Computed values

We ran HSE06 ΔSCF on r2SCAN geometries on a Zn atom (neighbours O at 1.93, 1.94 and 2.06 Å; H at 1.74 Å; nearest metal Zn at 2.85 Å; 1.74 Å from the defect) at interstitial H (charge -1; as H on metal; nearest metals Zn at 1.7 Å, In at 1.9 Å, Zn at 2.8 Å, Zn at 3.0 Å and Zn at 3.4 Å) in amorphous indium zinc oxide with an atomic In:Zn ratio of 2:1 (remark: not checked against measurements; a learned potential made the glass; usually not the lowest form at this charge; includes a lasting rearrangement of the glass; without the cell's charged background, about 0.2 eV higher per unit of positive charge) and found that its Zn 2p core-level binding energy shift relative to the Zn average in the defect-free film is 0.44 eV.